Simulation summary

* a free-standing (101) film of 8 cation layers cut from polar orthorhombic (Pca21) Hf0.5Zr0.5O2, polar axis c, Hf and Zr in alternate planes, with 1 × (Cl⁻ added on the positive face and H⁺ added on the negative face) per 37 Å² cell: HSE06 on r²SCAN+rVV10 geometries (remark: not checked against measurements; sensitive to the arrangement of H; the k-mesh can miss a band edge) ionisation energy (polarization's positive face) 7.99 eV, ionisation energy (polarization's negative face) 6.53 eV, electron affinity (polarization's positive face) 2.85 eV, electron affinity (polarization's negative face) 1.38 eV, computed band gap (counting any surface states) 5.15 eV
* non-crystalline Si$_{3}$N$_{4}$ with 4.3 surface NH$_{2}$ and 4.3 surface NH per square nanometer, reaction C3H8Cl2NSi* + H* → C3H9Cl2NSi at a full inhibitor layer of trichloro(propyl)silane (bound by Si(nPr)Cl3 + H* → SiC3H7Cl2* + HCl; 2.6 per nm²), 1.16 nm² of surface per supercell: transition-state theory on optB88-vdW//r²SCAN+rVV10 (remark: r2SCAN+rVV10 missed its lab check on layers' densities and losses; its edge-sharing tetrahedra may be unusually reactive; one patch of a glass that a learned potential made; the slab has a lower form) Arrhenius activation energy of the forward reaction (250 °C) 2.66 eV, log10 of the rate constant of the forward reaction in s⁻¹ (250 °C) -12.2
* α-cristobalite SiO$_{2}$(101) at a single-silanol coverage of 4.9 groups/nm², etch step (*O)2SnF2 + HF(g) + H2O(g) → (*O)SnF3···*OH + H2O(g) (HF adding across the Sn-O back bond, with H2O as the proton's relay; once the site has reacted with 1 HF; Sn in place of the reacting Si atom; the site also has a dative bond to *OH), simulation box with 1.63 nm² in-plane area: r²SCAN+rVV10 (remark: this method missed its lab check on barriers; a barrierless path may exist; a higher saddle may lie on the way; the product is barely a minimum; the saddle covers only a later part of the step; the saddle covers only part of the step) reverse barrier (from the adsorbed products) 0.01 eV
* gaseous n-C3F7, name: heptafluoropropyl radical: ωB97X-D3(BJ) least positive Hirshfeld charge on one F atom -0.06 e, most positive Hirshfeld charge on one F atom -0.04 e, least positive Hirshfeld charge on one C atom 0.09 e, most positive Hirshfeld charge on one C atom 0.19 e, lowest Hirshfeld spin population on one F atom 0.00, highest Hirshfeld spin population on one F atom 0.12
* polar dissociation of an isolated RuI(CO) molecule to Ru(CO)⁺ and I⁻ by electron impact: B2GP-PLYP-D3(BJ)//ωB97X-D3(BJ) (remark: not checked against measurements; a ground state's spin is unsure) thermochemical threshold energy at 0 K 7.16 eV
* monolayer MoSe$_{2}$ with an adsorbed Rh_6 cluster, adsorption only, no surface reaction: r²SCAN+rVV10 (remark: this method missed its lab check; the flat form isn't level) energy of the heaped or upright form less the flat-lying form -0.97 eV
* the reaction CO* → C* + O* on Al-terminated θ-CuAl2(001) precovered with 10.9 O per nm², 1.46 nm² cell: r²SCAN+rVV10//rev-vdW-DF2 (remark: not checked against measurements; the surface itself rearranges; the layer rearranges into a higher form than its reference, and a lower one may exist; an adsorbed state may be short-lived; the layer has a lower arrangement that the search missed; may include a further rebuilding of the surface) reaction energy (each species adsorbed separately) -2.99 eV
* near-interface Si dangling bond backed by three Si, Al$_{2}$O$_{3}$ on Si(001), 0.6 Å deep in Si, interface 2, bottom Si(001)/Al$_{2}$O$_{3}$ interface: HSE06 hybrid DFT (remark: one site in one model) net spin moment (charge state +1) 0.00 μB, length of the Si atom's shortest bond, to Si (charge state +1) 2.282 Å, intrinsic atomic orbital (IAO) charge of the Si atom (charge state +1) 0.21 e
* isolated Sc⁰–Br⁰ atom pair, lowest potential curve found, separated-atom asymptote set to zero: scalar-relativistic ωB97M-V (remark: not checked against measurements) interaction energy (0.6 Å apart) 731.5 eV, interaction energy (0.7 Å apart) 452.1 eV, interaction energy (0.8 Å apart) 292.5 eV, interaction energy (0.9 Å apart) 191.3 eV, interaction energy (1 Å apart) 125.1 eV, interaction energy (1.1 Å apart) 82.48 eV
* amorphous 5:1:6 indium-gallium-zinc oxide, O atom (bonded to 3 In and 1 Zn; 3.74 Å from the defect) at an O vacancy holding two H (charge 0; as two H on metals; the missing O was bonded to 1 In and 3 Zn; nearest metals Zn at 1.9 Å, Zn at 1.9 Å, In at 2.1 Å, Zn at 2.2 Å and In at 3.6 Å): r2SCAN meta-GGA (remark: not checked against measurements; a learned potential made the glass; with the core hole its sign may differ) initial-state O 1s binding-energy shift (relative to its element's mean in the defect-free film) -0.15 eV, initial-state O 1s binding-energy shift (relative to the same atom without the defect) -0.01 eV
* monoclinic HfO$_{2}$ (P2$_{1}$/c), boron at an interstitial site, spin state with total moment 0 μB for defect charge +3 and 1 μB for defect charge +2, metastable form of the defect at charge +3: r2SCAN meta-GGA (remark: one charge is never the lowest (negative U); the carrier changes its orbital on the way; the host also self-traps holes; from an extrapolated curve; such barriers missed their lab check, and real ones can be far lower) Marcus capture barrier (hole capture at charge +2) 0.26 eV
* 4H-SiC (P63mc), vacancy of Si next to a vacancy of Si, on the hexagonal site of Si and the quasi-cubic site of Si, net spin 6 μB at charge -2 and 5 μB at charge -3, in a metastable form at charge -2 and -3: DD-r²SCAN + one-dimensional multiphonon theory with HSE06 coupling (remark: the same atoms are lower as another defect; the pair isn't bound at some charges; from an extrapolated curve; such values missed their lab check badly, and real capture can be far faster) direct multiphonon capture cross-section at 300 K (electron capture at charge -2) 5.8e-20 cm²
* a free-standing (110) film of 8 cation layers cut from monoclinic (P21/c) ZrO2, with 4 H2O taken up on each face per 39 Å² cell: r²SCAN+rVV10 (remark: not checked against measurements) surface stress along the cell's 5.29 Å edge (positive if tensile) 0.44 N/m, surface stress perpendicular to the cell's 5.29 Å edge (positive if tensile) 0.35 N/m, magnitude of the shear surface stress along the cell's 5.29 Å edge 0.53 N/m
* gas-phase dissociation LaMe3⁺ → LaMe2 + CH3⁺: ωB97M-V//ωB97X-D3(BJ) (remark: not checked against measurements) dissociation energy at 0 K 5.24 eV
* gas-phase dissociative electron attachment e⁻ + WPhCl5 → WPhCl4⁻ + Cl: r²SCAN-D4//ωB97X-D3(BJ) (remark: not checked against measurements) thermochemical threshold energy at 0 K -0.69 eV
* HfSi$_{2}$ (Cmcm), Hf_Si–V_Si defect complex: r2SCAN meta-GGA (remark: this method missed its lab check on diffusion in compounds) migration barrier (along a) 1.33 eV, activation energy of diffusion, formation plus migration (along a, stoichiometric crystal at 300 °C) 5.40 eV, migration barrier counted from the lowest metastable state on its path (along a) 1.20 eV, migration barrier (along b) 2.21 eV, activation energy of diffusion, formation plus migration (along b, stoichiometric crystal at 300 °C) 6.27 eV, migration barrier (along c) 1.35 eV
* amorphous Al$_{2}$O$_{3}$ with 7.2×10¹⁴ OH/cm², reaction O-H* + HfCl4 → O-HfCl3* + HCl at a full inhibitor layer of (dimethylamino)trimethylsilane (bound by SiMe3(NMe2) + H* → SiC3H9* + C2H7N; 2.7 per nm²), less one molecule per cell,, 1.11 nm² of surface per supercell: ωB97M-V//r²SCAN+rVV10 (remark: not checked against measurements; one patch of a glass that a learned potential made; the slab has a lower form) transition-state energy (relative to the separated reactants) -1.05 eV, activation barrier (from the adsorbed state) 0.92 eV, shift of the transition-state energy by the inhibitor (inhibited less uninhibited surface, each at its best site) 0.87 eV, reaction energy (from the separated reactants to the adsorbed products) -1.16 eV, reaction energy (from the separated reactants to the separated products) -1.09 eV
* gaseous AsO, name: arsenic monoxide: ωB97M-V//ωB97X-D3(BJ) As 4p share of the extra electron's orbital in the relaxed anion 73 %, O 2p share of the extra electron's orbital in the relaxed anion 24 %, root-mean-square radius of the extra electron's orbital in the relaxed anion 1.8 Å
* clean (0001) facet of Ru, reaction EtSH → C2H5S* + H* (by C-H scission; EtSH = ethanethiol), surface cell area 1.01 nm², p = 10 Pa: transition-state theory on optB88-vdW//r²SCAN+rVV10 (remark: r2SCAN+rVV10 missed its lab check on sticking probabilities; a lower path may exist; assumes that the H is carried off; with estimated vibrations) log10 of the net rate per site in s⁻¹, ignoring competing reactions (150 °C) 4.4, log10 of the net rate per site in s⁻¹, ignoring competing reactions (250 °C) 4.5, log10 of the net rate per site in s⁻¹, ignoring competing reactions (350 °C) 4.4, log10 of the net rate per site in s⁻¹, ignoring competing reactions (450 °C) 4.4
* process AlCl2(OCH2CF3)(g) + e⁻ → AlCl2(g) + OCH2CF3⁺(g, rearranged) + 2e⁻: ωB97M-V//ωB97X-D3(BJ) (remark: not checked against measurements) thermochemical threshold energy at 0 K 12.88 eV
* the aqueous reaction H3PO4 + GaCl2(SbH2)(H2O) → P(O)(OH)2(OGaCl2(H2O)) + SbH3, undissociated molecules at 1 mol/L in pure water, no explicit solvent: DLPNO-CCSD(T)/CBS//B3LYP-D4 plus ωB97M-V/SMD solvation (remark: checked against only a few measurements) Gibbs energy of reaction at 25 °C -17.2 kJ/mol
* otherwise uncovered (10$\bar{1}$0) surface of GaN, reaction CH3* → CH2* + H* (decomposition of an adsorbed fragment; the group's H moves to a surface N atom that is three or more bonds from its site, and its C atom bonds to a surface Ga atom that is two bonds from its site) at two bonded surface atoms (Ga-CH3 and N-H), slab model with a 1.32 nm² lateral cell: ωB97M-V//r²SCAN+rVV10 (remark: not checked against measurements) reaction energy 0.17 eV
* amorphous InGaZnO$_{4}$ cooled from the melt at 270 K/ps, O atom (of those within 4 Å) whose 1s level changes most at interstitial H (charge -1): LAK ΔSCF on r²SCAN geometries (remark: not checked against measurements; a learned potential made the glass; some sites aren't minima in HSE06; some sites include a lasting rearrangement of the glass; most sites probably have a lower form) scatter (1σ) of the core-level O 1s binding-energy shift (over 32 sites) 0.41 eV
* amorphous Ta2O5 with 4.7 OH per nm², reaction O-H* + HfCp(OMe)3 → O-Hf(OMe)3* + CpH (HfCp(OMe)3 = (cyclopentadienyl)trimethoxohafnium), 1.27 nm² cell, gas at 10 Pa: transition-state theory on HSE06-D3(BJ)//r²SCAN+rVV10 (remark: r2SCAN+rVV10 missed its lab check on sticking probabilities; includes a rearrangement of the surface; one patch of a glass that a learned potential made; the slab has a lower form; with estimated vibrations) log10 of the rate constant of the reaction from the adsorbed state in s⁻¹ (250 °C) 3.5
* amorphous 1:3:2 indium-gallium-zinc oxide, Zn atom (bonded to 4 O; 3.50 Å from the defect) at an O vacancy (charge +2; the missing O was bonded to 1 In, 1 Ga and 1 Zn; nearest metals Zn at 2.4 Å, In at 2.9 Å, Ga at 3.2 Å, Ga at 3.3 Å and Ga at 3.4 Å): HSE06 on r²SCAN geometries (remark: such values missed their lab check; a learned potential made the glass) quadrupole coupling C_Q of ⁶⁷Zn -18.1 MHz
* gaseous ZrCpMe3, name: (cyclopentadienyl)trimethylzirconium: ωB97M-V//ωB97X-D3(BJ) change in the cation's energy on relaxing from the neutral's geometry -0.77 eV
* tetragonal (P42/nmc) phase of HfO$_{2}$ doped with Nd on 12.5% of cation sites, with 3.12% of the O sites vacant for charge compensation, zero stress, one Hf$_{28}$Nd$_{4}$O$_{62}$ special quasirandom structure (SQS): r²SCAN+rVV10 (remark: this method missed its lab check; the tetragonal cell is distorted, and is tetragonal only on average; the cell is held, and may deform if free; linear only in small fields) mean static permittivity (at fixed strain) 42.0, lowest principal static permittivity (at fixed strain) 24.0, middle principal static permittivity (at fixed strain) 44.9, highest principal static permittivity (at fixed strain) 57.3
* rs-ZnO with 8.33 cation% Li and 8.33 cation% Ga, zero stress, one Zn$_{40}$Li$_{4}$Ga$_{4}$O$_{48}$ special quasirandom structure (SQS): r2SCAN meta-GGA (remark: the same calculation in r2SCAN+rVV10 missed its lab check) energy relative to the wurtzite phase 138.8 meV per formula unit
* reaction SiHCl$_{2}$(g) → SiCl$_{2}$(g) + H(g): CCSD(T)//ωB97X-D3(BJ) (remark: not checked against measurements) bond dissociation energy at 0 K 1.98 eV
* sinoite (Si$_{2}$N$_{2}$O), manganese at an interstitial site, in the lowest-energy configuration along its migration path: r2SCAN meta-GGA (remark: the supercell may bias an open shell's anisotropy; not checked against measurements) lowest principal value of the elastic dipole (positive if it expands the crystal) (charge +2, Fermi level at the valence band top) -10.0 eV, middle principal value of the elastic dipole (positive if it expands the crystal) (charge +2, Fermi level at the valence band top) -8.8 eV, highest principal value of the elastic dipole (positive if it expands the crystal) (charge +2, Fermi level at the valence band top) -6.8 eV
* isolated Be⁰–Ca⁰ atom pair, lowest electronic state found, classical scattering, repulsive part of the potential, vs. center-of-mass energy: scalar-relativistic CCSD(T) (remark: not checked against measurements; less sure, as one determinant describes the pair poorly) momentum-transfer cross section (at 100 eV) 1.97 Å², momentum-transfer cross section (at 300 eV) 0.929 Å², momentum-transfer cross section (at 1000 eV) 0.355 Å², momentum-transfer cross section (at 3000 eV) 0.128 Å²
* aqueous equilibrium [SiO(OH)3]⁻ + C2H4O2 ⇌ [Si(C2H3O2)(OH)4]⁻, ligand, in any protonation state: acetate: LC-ωPBE-D3(BJ)/SMD//B3LYP-D4 with no outer waters (remark: not checked against measurements, and ωB97M-V/SMD's mean absolute error on binding constants is 8.1 log units) log10 of the equilibrium constant at 25 °C 0.8